Simulation summary

We ran r²SCAN+rVV10 on Co2TaTe2 (space group P2/m, No. 10) (no spin) and found that its crystal density is 9.54 g/cm^3, its cohesive energy per atom is 4.90 eV per atom and its total DOS at the Fermi energy is 0.644 per eV per atom.
We ran r2SCAN on LaAl4Si3 (space group P2_1/c, No. 14) and found that its crystal density is 3.31 g/cm^3, its formation energy with respect to competing phases is 80 meV atom⁻¹, its cohesive energy per atom is 4.24 eV per atom and its total DOS at the Fermi energy is 0.30 per eV per atom.
When Na2FeN2 (space group Ibam, No. 72) is calculated with PBEsol, the crystal density is 3.46 g/cm^3, the formation energy with respect to competing phases is 66 meV atom⁻¹ and the total DOS at the Fermi energy is 0.44 per eV per atom.
We ran r2SCAN on Ti4O3N2 (space group P3, No. 143) and found that its crystal density is 4.92 g/cm^3, its formation energy with respect to competing phases is 51 meV atom⁻¹, its cohesive energy per atom is 6.66 eV per atom and its total DOS at the Fermi energy is 0.31 per eV per atom.